Computed values

We ran GFN1-xTB (tight binding) on NbWMoS<sub>6</sub> in P3m1 (+3% uniaxial strain along [11-20]) (remark: doubtful: it relaxed to a cell whose proportions differ from the given one's by over 8%) and found that its atomic volume is 17.1 Å3/atom.

When ordered YGa<sub>2</sub>Al<sub>0.5</sub>In<sub>0.5</sub>N<sub>4</sub> in Amm2 is calculated with r2SCAN50, the theoretical direct band gap is 5.380 eV and the median optical transition energy is 10.43 eV.

We ran r2SCAN+rVV10 on WTa<sub>3</sub>Se<sub>8</sub> in P-6m2 and found that its formation enthalpy is -0.83 eV per atom.

We ran hybrid DFT (HSE06) on Na<sub>4</sub>BaAs<sub>2</sub> in R-3m (+2% biaxial strain in the (10-10) plane) and found that its atomic volume is 27.8 Å3/atom.